DFT results

Compound	Case	Functional	Remark	Activation energy Ea with respect to the adsorbed reactant state [eV]	Relative TS energy (separated reactants = 0) [eV]	Ea,rev (from adsorbed products) [eV]
amorphous SiO2 with 4.1 × 10¹⁴ Si-CH3 groups/cm²	etch step (*O)2Si(CH3)2 + HF(g) + H2O(g) → (*O)2SiF(CH3) + CH4(g) + H2O(g) (HF replacing CH3, with H2O as the proton's relay), Si site, starting coordination 2 O (1.64, 1.65 Å) + 2 C (1.84, 1.85 Å), rupture of the 1.85 Å bond, lateral cell area 1.45 nm²	RPBE//r²SCAN+rVV10	r2SCAN+rVV10 missed its lab check on barriers; may include the release of crowding strain; one patch of a glass that a learned potential made; one site of one small amorphous model	2.44	2.02	3.53